{"formula": "Hf2TaIr", "sg": "P4/mmm", "case": "(110) surface, t_film = 6.9 Å", "xc": "HSE06", "vacuum work function [eV]": 4.43}
{"formula": "TaSnPt2Se8", "sg": "Pm", "case": "two-dimensional structure, 2L", "xc": "HSE06+D3(BJ)", "vacuum work function [eV]": 5.08}
{"formula": "Fe2Pd8Ag", "case": "(100) film, about 13 Å thick (on the ordered crystal's own axes), with Ru for the outermost Fe", "xc": "HSE06", "vacuum work function [eV]": 4.35}
{"formula": "Fe7Ni2", "sg": "P-3m1", "case": "(0001) surface, 14.6 Å film", "xc": "r2SCAN", "vacuum work function [eV]": 3.65}
{"formula": "RuCoNi2", "sg": "R-3m", "case": "(10-10) surface, 5.1 Å film", "xc": "r2SCAN", "remark": "doubtful", "vacuum work function [eV]": 4.64}
{"formula": "WSe2 (tungsten diselenide)", "case": "Sc-on-W substitution in a sheet, with 25% scandium", "xc": "TASK", "vacuum work function [eV]": 5.30}
{"formula": "Co4ZnAl5", "sg": "P4/mmm", "case": "(110) surface, t_film = 6.0 Å", "xc": "vdW-DF", "vacuum work function [eV]": 4.53}
{"formula": "Sc3AsTe", "sg": "P2_1/m", "case": "(100) surface, t_film = 19.2 Å", "xc": "PBEsol", "vacuum work function [eV]": 2.73}
{"formula": "Zr5S2", "sg": "C2/c", "case": "(001) surface, t_film = 12.7 Å", "xc": "BEEF-vdW", "vacuum work function [eV]": 3.70}
{"formula": "Ru3Rh2CoAl6", "sg": "Immm", "case": "(001) surface, t_film = 18.8 Å", "xc": "r²SCAN+rVV10", "vacuum work function [eV]": 4.81}
{"formula": "PrAlH6", "sg": "R-3m", "case": "(11-20) surface, 12.6 Å film", "xc": "PBEsol", "vacuum work function [eV]": 4.17}
{"formula": "Mg6Pd2Cu", "sg": "P-3m1", "case": "(11-20) surface, 9.1 Å film", "xc": "r²SCAN+SOC", "vacuum work function [eV]": 3.92}
{"formula": "Ti5Ta", "sg": "P-62m", "case": "(10-10) surface, t_film = 4.3 Å", "xc": "HSE06", "vacuum work function [eV]": 3.24}
{"formula": "Pt2Te", "sg": "P6_3/mmc", "case": "(0001) surface, t_film = 17.4 Å", "xc": "rVV10", "vacuum work function [eV]": 5.23}
{"formula": "Co5Cu2", "sg": "R-3m", "case": "(11-20) surface, t_film = 4.9 Å", "xc": "PBEsol", "vacuum work function [eV]": 4.51}
{"formula": "Co2Pt", "case": "(001)-oriented film, approximately 11 Å thick", "xc": "HSE06", "vacuum work function [eV]": 4.80}
{"formula": "Nb3MoAl2C2", "sg": "P3m1", "case": "(11-20) surface, t_film = 4.6 Å", "xc": "PBEsol", "vacuum work function [eV]": 3.73}
{"formula": "Sc5Sb4S", "sg": "I4/mmm", "case": "(100) surface, t_film = 8.1 Å", "xc": "optB88-vdW", "vacuum work function [eV]": 4.11}
{"formula": "MoGeO2", "sg": "R-3m", "case": "(11-20) surface, t_film = 4.2 Å", "xc": "vdW-DF2", "vacuum work function [eV]": 4.17}
{"formula": "YSc3Ni4", "sg": "R-3m", "case": "(10-10) surface, 5.1 Å film", "xc": "GAM", "vacuum work function [eV]": 3.18}
{"formula": "Sc5HfN4", "case": "(100)-oriented film, film thickness ~13 Å, plane indexed on the ordered lattice", "xc": "PBEsol", "vacuum work function [eV]": 2.74}
{"formula": "Ni8Sb", "sg": "I4/mmm", "case": "(001) surface, 5.4 Å film", "xc": "r²SCAN+rVV10", "vacuum work function [eV]": 4.85}
{"formula": "FeRhPd", "sg": "P4/nmm", "case": "(100) surface, t_film = 4.0 Å", "xc": "r2SCAN", "remark": "doubtful", "vacuum work function [eV]": 4.28}
{"formula": "Rh3NiAl6", "sg": "P3m1", "case": "(11-20) surface, 4.1 Å film", "xc": "WC", "vacuum work function [eV]": 4.43}
{"formula": "Nb6Mo5Cu", "sg": "Immm", "case": "(001) surface, t_film = 6.7 Å", "xc": "BEEF-vdW", "vacuum work function [eV]": 5.00}
{"formula": "BaHfAs2", "sg": "R-3m", "case": "(11-20) surface, 6.0 Å film", "xc": "mBEEF", "vacuum work function [eV]": 3.44}
{"formula": "Sc8Hf2Zr", "sg": "P-1", "case": "(100) surface, t_film = 15.8 Å", "xc": "r2SCAN", "vacuum work function [eV]": 3.00}
{"formula": "In2PAs", "sg": "P-6m2", "case": "(11-20) surface, 9.7 Å film", "xc": "PBEsol", "vacuum work function [eV]": 5.03}
{"formula": "Ta4Ru5Zn", "sg": "P4/mmm", "case": "(110) surface, 6.7 Å film", "xc": "PBEsol", "vacuum work function [eV]": 4.77}
{"formula": "WAl", "case": "(001)-oriented film, t_film ≈ 12 Å, surface ∥ parent {100}_cubic", "xc": "optB88-vdW", "vacuum work function [eV]": 3.78}
{"formula": "CrPd8", "sg": "I4/mmm", "case": "(110) surface, t_film = 11.6 Å", "xc": "r²SCAN+rVV10", "remark": "not the ground state", "vacuum work function [eV]": 5.02}
{"formula": "Hf4GaSnN2", "sg": "P-6m2", "case": "(11-20) surface, 8.0 Å film", "xc": "r²SCAN+SOC", "vacuum work function [eV]": 3.47}